Q: What does r2SCAN give for ZrIn [P4/mmm, tetragonal]?
A: The net magnetization is 0.00 μB/atom.

Task: estimate the r2SCAN result for Be₂SnSiAs₄ [I-4, tetragonal].
Answer: lattice thermal conductivity κa at 300 K from r2SCAN BTE calculations 37.08 W/(m·K), κph(300 K) parallel to b from the Peierls–Boltzmann equation at the r²SCAN level 37.08 W/(m·K), κL,c(300 K) from DFT (r2SCAN) + phonon BTE 30.08 W/(m·K), thermal-conductivity-weighted median phonon mean free path at 300 K from r2SCAN BTE calculations 331.6 nm, average lattice thermal conductivity κL at 300 K without isotope scattering (Boltzmann transport equation, r2SCAN) 36.83 W/(m·K) and fractional four-phonon contribution to the inverse lifetime of heat-carrying phonons at 300 K from Boltzmann transport theory at the r2SCAN level 6.3 %

Task: estimate the r2SCAN result for Zr₂InN MAX phase.
Answer: line resistivity at 8 nm linewidth and 300 K (square cross-section, r2SCAN with any spin-orbit coupling correction) 47.8 μΩ cm, τ_Drude (300 K, r2SCAN, SOC-corrected where applicable) 11.3 fs, phonon-limited resistivity at 77 K from the Ziman formula (r2SCAN, including any spin-orbit correction) 3.95 μΩ cm, r2SCAN plasma energy including any spin-orbit correction 3.74 eV, temperature coefficient of the phonon-limited resistivity at 300 K (r2SCAN, with any spin-orbit correction) 0.393 % per K and ρ_max/ρ_min over directions (r2SCAN, SOC-corrected where applicable) 1.14

Task: estimate the HSE06+D3 result for ilmenite CdTiO3 [R-3].
Answer: net magnetization 0.00 μB/atom